With BEEF-vdW on rescaled rev-vdW-DF2 geometries, we obtain for B diffusion away from the bulk at the Si-terminated ZrSi₂(021) surface (axes c < a < b, 1.6×10¹⁴ B atoms/cm², most stable site 0–2.58 Å deep → most stable site on the surface) (remark: not checked against measurements; metastable, as a structure with a displaced host atom lies lower; the saddle leads to a state with a displaced host atom) an overall energy barrier without zero-point correction of 0.43 eV.

Calculations on outward diffusion of B at the Si/Ti-terminated C54-TiSi2(131) surface (axes a < b < c, 1.4 B atoms/nm², from its most stable site up to 2.15 Å deep to that on the surface) with r2SCAN+rVV10 on rescaled rev-vdW-DF2 geometries (remark: not checked against measurements; the saddle leads to a state with a displaced host atom) yield an overall energy barrier without zero-point correction of 0.84 eV.

Calculations on oxygen ingress at the Ni/Si-terminated (010) face of NiSi (axes b < a < c, the most weakly bound atom of an adsorbed layer of 10.4 O atoms/nm² (6 per cell), with the others left on the surface, from its most stable site up to 2.15 Å deep to that 2.15 to 4.3 Å deep) with rev-vdW-DF2 (remark: not checked against measurements; a whole plane shifted sideways, so it may depend on the slab's size; metastable, as a structure with another adatom moved lies lower) yield an overall energy barrier without zero-point correction of 2.00 eV, a ΔE_ZPE (transition state minus initial state) of -0.02 eV and a frequency factor at 300 °C of 5.9e+12 s⁻¹.

With ωB97M-V//r2SCAN+rVV10, we obtain for the reaction O-H* + MoO2Cl2 → O-MoO2Cl* + HCl (first ligand exchange) on anatase TiO₂(001) with a terminal hydroxyl coverage of 4.7 OH/nm² (1.28 nm² slab cell) (remark: r2SCAN+rVV10 missed its lab check on barriers; a more strongly bound state lies off this path; the path ends above the lowest product, and the step's own rise may be far lower) an overall energy barrier including desorption (largest rise from any state to a later one) of 0.71 eV.

With RPBE//r2SCAN+rVV10, we obtain for the ligand transfer F* + SiBr4 → Br* + SiFBr3, which hands Br to a top Hf atom (originally bonded to 6 F) on (100)-oriented HfF₄ surface (lateral cell area of 1.52 nm²) (remark: r2SCAN+rVV10 missed its lab check on barriers; a more strongly bound state lies off this path; the product has a lower form) an overall barrier including desorption (largest rise from any state to a later one) of 1.87 eV.

With HSE06-D3(BJ)//r2SCAN+rVV10, we obtain for the ligand transfer F* + TiCl4 → Cl* + TiFCl3, which hands Cl to a top Zr atom (originally bonded to 5 F and 3 O; already with 1 Cl in place of as many F) on fluorinated monoclinic ZrO2(-111), with 18.0 F per nm² (1.33 nm² cell) (remark: r2SCAN+rVV10 missed its lab check on barriers; a more strongly bound state lies off this path; the ligand ends on another atom; the saddle may be that of another motion; the starting surface has a lower form; the surface is metastable, as it has a lower form) an overall barrier including desorption (largest rise from any state to a later one) of 0.65 eV.